{"compound": "O vacancy with 2 H atoms added near the interface between orthorhombic Hf0.5Zr0.5O2(100) and amorphous Al2O3", "system": "0.0 Å into the amorphous Al2O3 from interface 1", "method": "HISS", "remark": "one site in one model; a metastable level in HSE06; the passivant doesn't stay bonded at the defect; a nearby site is lower; a lower state of another sort isn't counted; its depth differs with its charge; the same calculation in HSE06 missed its lab check", "E_t − E_V (+4/+3, o-Hf0.5Zr0.5O2) [eV]": 4.83}